Calculated properties

According to harmonic transition-state theory on RPBE//rev-vdW-DF2, the reaction Ti(N(CH3)2)3(Cp)* → Ti(N(CH3)2)2(Cp)* + N(CH3)2* on Si-terminated C54-TiSi2(111) precovered with 8.8 Si per nm² (1.82 nm² cell) (remark: the surface itself rearranges; the search may have missed a lower arrangement of the layer; may be too fast, as any rise to the separated fragments isn't counted; the reactant is unbound in this method, so this means little) has a log10(kf/s⁻¹) at 200 °C of 6.0, a log10(kf/s⁻¹) at 300 °C of 7.1 and a log10(kf/s⁻¹) at 400 °C of 8.0. According to B3LYP-D4/C-PCM, the second intermediate in the NH₃-assisted hydrolysis of the Si–N bond of Si(OH)₂F-NHSiH₃ (silicon nitride cluster model) in aqueous solution (3 further explicit waters, etchant at 1 mol/L, associative path; at this point: adduct) has a length of the Si–N bond to the leaving group of 1.987 Å. According to LAK ΔSCF on r2SCAN geometries, an O atom (neighbours Zn at 1.96 Å (which has 4 O), Zn at 2.01 Å (4 O), Zn at 2.03 Å (4 O), In at 2.14 Å (5 O)) in amorphous In-Zn oxide (In:Zn = 1:3) (defect-free, quenched sample 7) (remark: not checked against measurements; a learned potential made the glass) has an EB(O 1s) − ⟨EB(O 1s, defect-free film)⟩ of 0.51 eV. According to HSE06 on r2SCAN+rVV10 geometries, a free-standing 4-cation-layer (101̄0) slab of hexagonal P-3m1 La₂O₃ (indexed on a 3.9 × 3.9 × 6.1 Å cell, 2×1 cell, with 2 HF taken up on each face per 48 Å² cell) (remark: not checked against measurements; sensitive to the arrangement of H; the k-mesh can miss a band edge) has a two-surface average ionization energy (IE) of 6.64 eV, an electron affinity averaged over both surfaces of 1.35 eV and a computed band gap (counting any surface states) of 5.28 eV. At the harmonic transition-state theory on RPBE//rev-vdW-DF2 level, the surface reaction H₂O₂(ads) → 2 OH(ads) on Mo(110) with 2.3 preadsorbed Cp ligands per nm² (1.75 nm² cell) (remark: no saddle, as the path falls straight to the products; may be too fast, as any rise to the separated fragments isn't counted; a reactant or product has no intact minimum) shows a log10 of the reverse rate coefficient in s⁻¹ per surface site at 300 °C, for unit coverages of the reacting species of -25.7. At the r2SCAN on r2SCAN+rVV10 geometries level, the reaction Si-Si + CH3OH → Si-OCH3 + H-Si of one molecule with one Si-Si bond in hydrogenated amorphous SiC with 42 atomic percent hydrogen (simulated as Si₄₀C₄₄H₆₀) (at one 2.39 Å bond picked for a low transition state, with the attacked Si bonded to 2 C and 2 Si, and the leaving Si to 1 H, 2 C and 1 Si at angles of 98°, 116° and 116° to the bond) (remark: not checked against measurements; the glass is a bond-switching model) shows an energy of the pre-reaction complex relative to the gas-phase molecule and the bare glass of 0.56 eV. At the DFT-HSE06 level, (V_N + H) near the interface of GaN(0001) with overlying Al₂O₃ (1.5 Å into the GaN from interface 1, the Ga face, (0001), of GaN against Al2O3) (remark: one site in one model; its depth differs with its charge) shows a net spin moment, q = -2 of 0.00 μ_B, a shortest bond distance from the H atom, to a neighbouring Ga, charge state -2 of 1.793 Å and an IAO-based partial atomic charge on H at total charge -2 of -0.21 e. At the DFT-r2SCAN level, Br trapped at a vacancy of N in HfN in Fm3̄m, No. 225 (Br next to 6 Hf and 12 N, including the vacancy's formation, Br taken from HBr with release of H2, removed N referred to the pure element) (remark: not checked against measurements) shows an E_sol (no ZPE) of 8.23 eV and a ZPE-corrected solution energy of 8.25 eV. According to optB88-vdW//rev-vdW-DF2, W(CH₃)₂(CH)* → W(CH₃)(CH)* + CH₃* on W(110) (remark: this method puts whole depositions too far uphill) has a reaction energy relative to isolated adsorbed species, without coadsorbate interactions of -0.23 eV. According to r2SCAN with HSE06 band edges, the point defect As_Zn in sphalerite (ZnS) (remark: such peaks were too low in GaN) has a free-to-bound emission peak (radiative hole capture, initial q = 0) of 1.14 eV. At the DFT-HSE06 level, Lu on Hf's site next to Lu on Hf's site in monoclinic HfO2 in P21/c (charge -1, spin 1/2, about C1 symmetry, nucleus: Lu with 7 O at 2.16 to 2.29 Å, part of the defect, 2.23 Å from the atom with the most spin) (remark: this charge is never the stable one; the isotropic part lacks core polarization) shows a ¹⁷⁵Lu hyperfine eigenvalue with the smallest magnitude of -32.1 MHz, a principal ¹⁷⁵Lu hyperfine value (middle in size) of -34.2 MHz and a principal ¹⁷⁵Lu hyperfine value (largest in size) of -36.5 MHz. According to r2SCAN+rVV10, a metal-ferroelectric-metal stack of (001)-oriented Pca2_1 Hf₀.₅Zr₀.₅O₂ and Si-terminated CoSi₂(001) at zero bias (8 cation planes thick, ordered alloy, fluorite-type CoSi2 strained to fit the film, abrupt single-domain model, polarization counted from cubic fluorite, with 1/2 O removed for each outermost cation at its top interface, polarized away from the top interface) (remark: not checked against measurements; the electrode is strained by up to 5.1%) has an internal electric field along the film normal (positive along the polarization) of -1.0 MV/cm. At the RPBE//r2SCAN+rVV10 level, the reaction O-WCl4* + H2O + H2O → O-WCl3(OH)* + HCl + H2O (co-reactant's ligand exchange; following O-H* + WCl5 → O-WCl4* + HCl; the grafted W is bonded to one O and one OH of the surface) on α-cristobalite SiO2(101) with 4.9 single silanols per nm² (1.63 nm² cell) (remark: not checked against measurements) shows an energy of co-adsorbing both molecules ahead of reaction (negative when bound) of -1.43 eV, a net reaction energy including product desorption, from separated reactants to separated products of -0.34 eV, a ΔE_rxn from the separated reactants to the separated products, at the most favourable site found of -0.14 eV, a product-complex energy relative to the separated reactants (products adsorbed, not yet desorbed) of -0.12 eV and an energy required to desorb both gaseous products of -0.21 eV. According to r2SCAN-D4/SMD//B3LYP-D4, Ge–Si bond oxidation by aqueous H₂O₂/NH₃ in the GeH(SiH₃)(OH)-SiH₃ cluster model of SiGe (3 further explicit waters, etchant at 1 mol/L, its parts already together, multistep oxidation) (remark: this method missed its lab check; ωB97M-V's barriers for Ge and SiGe are far above those from measured etch rates) has a largest free energy barrier at 25 °C measured from the reactants or any preceding minimum of 44.8 kJ/mol and a decadic logarithm of the Eyring–Polanyi rate per bond in s⁻¹ at 25 °C with the pre-formed etchant complex at 1 mol dm⁻³ of 4.9. At the RPBE-D3//r2SCAN+rVV10 level, CHF3 adsorbed on fluorinated bixbyite In2O3(111), with 3.4 bridging F per nm² (coverage 0.56 per nm², intact) (remark: not checked against measurements) shows a binding energy to the surface (negative if bound) of -0.27 eV. At the DFT-PBEsol level, a single manganese atom on the (111) face of platinum (remark: the same calculation in r2SCAN+rVV10 missed its lab check on metal adatoms) shows an energy of adsorption from the free atom (negative for stable adsorption) of -4.365 eV. At the DFT-HSE06 level, a Si vacancy near the interface of pseudomorphic Ge on Si(001) (7.5 Å into the Si from interface 1, at a site bonded to 4 Si, Fermi level at the VBM of Ge, against Si) (remark: one site in one model; not checked against measurements) shows a ΔHf (q = 0) of 4.15 eV, a ΔHf (q = -1) of 3.93 eV and a ΔHf (q = -2) of 3.83 eV. According to rev-vdW-DF2 with spin-orbit coupling, polar α-In₂Se₃-type monolayer Ga₂S₃ carrying a GaSe-type AlS monolayer on top (1×1 on 1×1 cells, the polar layer strained to fit, the polar layer's dipole away from GaSe-type AlS, which lies on its sixfold side) (remark: not checked against measurements) has a valence band edge vs. the vacuum level above the top surface (at 0.37 of the way along Γ→K) of -6.336 eV, a fraction of the VBM probability density in layer 1 from the bottom of 9 %, a fraction of the VBM probability density in layer 2 from the bottom of 91 %, a M-valley conduction band edge Ec relative to the vacuum level on the upper side of -5.096 eV, a layer-projected weight of the conduction band minimum (CBM) on layer 1 from the bottom of 98 % and a layer-projected weight of the conduction band minimum (CBM) on layer 2 from the bottom of 2 %. According to r2SCAN-D4/SMD//B3LYP-D4, the Ge(SiH₃)₂(OH)-SiH₃ + H₂O₂ reaction in water (Ge–Si bond oxidation, cluster model of SiGe) (3 further explicit waters, etchant at 1 mol/L, an alternative to the lowest path found, multistep oxidation) (remark: this method missed its lab check; rough, as a constrained structure stands in for a saddle; ωB97M-V's barriers for Ge and SiGe are far above those from measured etch rates) has a largest free energy barrier at 25 °C measured from the reactants or any preceding minimum of 66.9 kJ/mol. According to rev-vdW-DF2, solid Cr(C13H14)(CO)3 (C13H14 has SMILES C=CCC1C(C)=Cc2ccccc21) (molecular crystal, space group P21/c, 4 formula units per primitive cell) has a Cr-C bond length (avg.) of 2.097 Å, an intermolecular d_min(C···C) of 3.21 Å, a closest intermolecular O···H contact of 2.37 Å and a closest intermolecular C···H contact of 2.69 Å. According to PBEsol on r2SCAN+rVV10 geometries, a shorted capacitor of polar (Pca21) Hf0.5Zr0.5O2 (111) between Ru(0001) electrodes (6 cation planes thick, ordered alloy, hcp Ru strained to fit the film, abrupt single-domain model, polarization counted from cubic fluorite, with Ta in place of the metal of the electrode's first plane at its top interface, polarized away from the top interface) (remark: not checked against measurements; an electrode reconstructed) has an internal electric field along the film normal (positive along the polarization) of 4.7 MV/cm. At the PBEsol + harmonic transition-state theory on rescaled RPBE geometries and vibrations level, carbon hopping between interstitial positions in Co in P6₃/mmc, No. 194 (ferromagnetic, in the slowest direction, along [001]) (remark: the same calculation in RPBE missed its lab check on diffusivities) shows a log10 of the diffusion coefficient in m²/s at 100 °C of -29.7, a log10 of the diffusion coefficient in m²/s at 400 °C of -19.1, a log10 of the diffusion coefficient in m²/s at 800 °C of -14.2, an Arrhenius activation energy Ea of diffusion at 400 °C of 1.75 eV and a log10 of the diffusion pre-exponential factor D0 (m²/s) at 400 °C of -6.0. At the G0W0@ωB97X-D3(BJ)//ωB97X-D3(BJ) level, gaseous SnF4(NMe3) (name: tetrafluoro(trimethylamine)tin) (remark: not checked against measurements) shows a vertical ionization energy from occupied level 2 (counted from the HOMO, degenerate levels as one) of 13.7 eV, a vertical ionization energy from occupied level 3 (counted from the HOMO, degenerate levels as one) of 14.1 eV, a vertical ionization energy from occupied level 4 (counted from the HOMO, degenerate levels as one) of 14.3 eV, a vertical ionization energy from occupied level 5 (counted from the HOMO, degenerate levels as one) of 14.3 eV, a vertical ionization energy from occupied level 6 (counted from the HOMO, degenerate levels as one) of 14.5 eV and a vertical ionization energy from occupied level 7 (counted from the HOMO, degenerate levels as one) of 14.7 eV. At the binary-encounter-Bethe (BEB) theory on G0W0 levels//ωB97X-D3(BJ) level, gaseous Pd(allyl) (name: (allyl)palladium) (remark: not checked against measurements) shows a peak electron-impact TICS of 16.6 Å² and an electron impact energy at maximum σ_ion of 72 eV. According to LAK on r2SCAN geometries, a Ga atom (bonded to 4 O and 1 H; to 4 O without the defect; 1.65 Å from the defect) at interstitial H (charge -1; as H on metal; nearest metals Ga at 1.6 Å, Ga at 1.6 Å, Ga at 2.9 Å, Ga at 3.0 Å and Ga at 3.3 Å) in amorphous Ga-Zn mixed oxide with a molar Ga-to-Zn ratio of 5:1 (remark: such values missed their lab check; a learned potential made the glass; usually not the lowest form at this charge) has a ⁷¹Ga quadrupole coupling C_Q (eQV_zz/h) of 19.0 MHz. According to r2SCAN ΔSCF on r2SCAN+rVV10 geometries, a surface Ti atom (bonded to 5 O, and to O of the adsorbate; 1.5 Å below the adsorbate-free surface's top heavy atom) beside intact adsorbed BuPO3H2 on hydroxylated (001) surface of anatase TiO₂ with 4.7 terminal OH groups per nm² (coverage 0.78 per nm²) (remark: its lab check passed, but had no case like this; the real surface's full reconstruction is left out; less sure for a transition metal in a compound) has a Ti 2p3/2 BE shift from the substrate signal of 0.14 eV, a Ti 2p3/2 XPS shift due to initial-state effects, measured from the substrate's own peak of 0.03 eV and a core-hole screening contribution to the Ti 2p3/2 BE shift relative to the substrate signal of 0.11 eV. At the r2SCAN+rVV10 level, oxygen vacancy (V_O) close to the interface between amorphous HfO₂ and amorphous SiO₂ (1.3 Å into the amorphous HfO2 from interface 2, total charge 0, reaction: the O vacancy + H2 → 2 H on its cations) (remark: one path at one site in one model; not checked against measurements) shows an EIS relative to neutral site + H₂(g) of 1.26 eV, an ETS − E(site⁰) − E(H₂, gas) of 1.35 eV and an energy change from the isolated neutral site and gaseous H₂ to the final state of -0.93 eV. According to r2SCAN+rVV10//rev-vdW-DF2, the dissociation of adsorbed AlH(CH₃)₂ into adsorbed AlH(CH₃) and CH₃ on mixed Al/Ir-terminated IrAl(110) precovered with 3.9 aluminum atoms per nm² (1.02 nm² cell) (remark: the same calculation in rev-vdW-DF2 missed its lab check on clean surfaces' barriers; it may split as it lands; the saddle is mainly another motion than the bond's breaking) has an activation energy from the adsorbed reactant of 0.57 eV. According to optB88-vdW//rev-vdW-DF2, the reaction Ir(hfac)(CO)2* + O* → Ir(CO)2* + CF3C(O)2CHC(CF3)O* on Ir(211) precovered with 5.5 O per nm² (1.82 nm² cell, hfac: hexafluoroacetylacetonate) (remark: the same calculation in rev-vdW-DF2 missed its lab check on clean surfaces' barriers; the layer rearranges into a higher form than its reference, and a lower one may exist; the barrier may be too high, as the path starts above the reactants' lowest state; the search may have missed a lower arrangement of the layer; the barrier may be too low, as DFT didn't follow the whole path; DFT didn't follow the whole path) has an activation energy relative to the separately adsorbed reactants of 1.17 eV. According to r2SCAN+rVV10 on r2SCAN geometries, Ir interstitial in a-TiSi₂O₆ (charge +2, Fermi level at mid-gap, mean over cells' lowest sites) (remark: not checked against measurements; a learned potential made the glass; the glass settled further in some cells) has a solution energy with bulk iridium as the reference state of 3.55 eV and a solution energy relative to a free Ir atom of -4.03 eV. At the DFT-r2SCAN level, MgZnO₂ in space group Pmc2₁ with 3.12% Al substitution on the Mg sublattice, 6.6×10²⁰ cm⁻³ (ordered alloy, periodic array of neutral dopants, at the undoped r2SCAN lattice) (remark: the same calculation in HSE06 missed its lab check) shows a [m_opt(SOC) − m_opt(no SOC)]/m_opt(no SOC) for the rigid-band pristine host with the same number of electrons of 0.0 %. At the DD-r2SCAN level, S on N's site next to a vacancy of Ga in wurtzite GaN in P63mc (net spin 3 μB at charge +1 and 2 μB at charge 0, in a metastable form at charge 0) (remark: the spin is unsure; such values missed their lab check) shows a PL FWHM (0 K, electron capture, initial charge +1) of 0.40 eV and a full width at half maximum of the emission band at 0 K for hole capture at charge 0 of 0.41 eV.